With rev-vdW-DF2, we obtain for (benzene)(1,3-cyclohexadiene)ruthenium adsorbed on bare RuAl(110) (intact molecule, surface coverage 1.00 nm^-2) (remark: partly dissociated, with a bond stretched by over 18%; at best metastable, as a reacted form is lower in r2SCAN+rVV10) a minimum Ru–Ru bond length, adsorbate to surface of 2.38 Å.
With rev-vdW-DF2, we obtain for Ru(acac)2(CO)2 adsorbed on Ru(10-15) precovered with 4.1 CH3 per nm² (1.69 nm² cell, acac: acetylacetonate) a shortest bond between an Ru atom of the adsorbate and an Ru atom of the surface of 2.76 Å, a nearest surface Ru distance from adsorbate C of 1.96 Å, a nearest surface Ru distance from adsorbate O of 2.10 Å, a d<sub>max</sub>(C-C) within the adsorbate of 1.51 Å, a r<sub>max</sub>(Ru–O), adsorbate-internal bonds of 2.18 Å and a r<sub>max</sub>(C–O), adsorbate-internal bonds of 1.37 Å.